First-principles data

stannite-type Cu₂MnSnSe₄, +2% biaxial strain in the (001) plane, other dimensions held
functional: PBEsol
net magnetization: 0.6 Bohr magnetons per atom

SrOsRuO₆ in P312
functional: r2SCAN
min. optical phonon freq. at Γ (imag. as negative): 104.4 1/cm

Ti₄AuZnC₂ in P6̄m2
functional: r2SCAN
phonon-limited basal-plane resistivity at room temperature: 40.80 μΩ-cm
ρph(300 K) along c: 142.5 μΩ-cm
electron-phonon coupling constant λ: 0.928
electron MFP at room temperature: 3.446 nm

SrLaO4 in Cm, +2.25% biaxial strain in the (100) plane
functional: HSEsol
calculated bandgap: 0.0 eV

MgHg₂ZnTe₄ in P3m1
functional: r²SCAN+SOC
calculated lowest direct band-gap energy E_dir: 0.239 eV

LaCu₂HgSi in I4mm
functional: HISS
calculated bandgap: 0.0 eV

Sr2TeH2 in I4/mmm
functional: PBEsol
remark: without LO-TO splitting
ω_max(Γ): 892 1/cm

Ga₃As₂Sb in P31m
functional: r2SCAN
a-axis lattice constant: 7.108 Å
unit-cell parameter c: 6.772 Å
theoretical density: 5.389 g cm⁻³
mean nearest-neighbour distance: 2.483 Å

SrPdCl₆ in R3̄m
functional: r2SCAN
calculated bandgap: 1.1 eV

ZrPt2SSe5 in P3m1, +2.25% uniaxial strain along [0001], other dimensions held
functional: HSE06+D3(BJ)
density of electronic states g(E) within roughly 0.2 eV on either side of the Fermi level: 0.089 states/eV per atom
strain energy Es: 1.584 meV/atom
uniaxial stress (tension positive): 1.093 GPa

TiRhAl5 in P4/mmm
functional: HSE06
remark: doubtful: the k-mesh, or the interpolation on it, may be too coarse
density of electronic states g(E) within roughly 0.2 eV on either side of the Fermi level: 0.283 states/eV per atom

FeIn₂Si in P6₃/mmc
functional: PBEsol
min. optical phonon freq. at Γ (imag. as negative): -74.32 1/cm

Mg2ScGe in P4/mmm
functional: PET-OMat-S (machine-learned potential)
remark: without LO-TO splitting
ω_max(Γ): 300 1/cm

Cs₂K₂CdP₂ in R3̄m
functional: SCAN+rVV10
average electron effective mass: 0.31 m_0

InGa5AlSb7 in R3m
functional: PET-MAD-S 1.6 (machine-learned potential)
remark: without LO-TO splitting
ω_max(Γ): 319 1/cm

Ga4N2PSb in Cm
functional: PBEsol
formation enthalpy: 0.0 eV atom⁻¹

ZrTiAg in I4mm, -1% uniaxial strain along [100]
functional: PET-OMat-S (machine-learned potential)
remark: without LO-TO splitting
ω_max(Γ): 247 1/cm

Cu₂In₂SnSb in P4̄m2
functional: PBEsol
bulk resistivity at room temperature: 10 μΩ-cm

Sc₂Sn₂O₇ in C2/m
functional: HSE06
formation enthalpy: -2.5 eV atom⁻¹

ordered LiCl₀.₅I₀.₅ in I4̄2d, +1.5% biaxial strain in the (001) plane
functional: r2SCAN
min. optical phonon freq. at Γ (imag. as negative): 61.49 1/cm
mean electronic dielectric constant ε∞: 2.797
zero-frequency electronic refractive index (directional average): 1.672
optical birefringence (extraordinary minus ordinary): 0.004

MnAlSi in I4mm
functional: BEEF-vdW
calculated bandgap: 0.6 eV

TaWTi2Si4 in Pmm2
functional: SevenNet-l3i5 (machine-learned potential)
remark: without LO-TO splitting
ω_max(Γ): 411 1/cm

SrCuNiZn₂ in Cmcm
functional: HSE06
calculated bandgap: 0.0 eV

CaScRh₂ in P4/mmm
functional: r2SCAN
bulk resistivity at room temperature: 4 μΩ-cm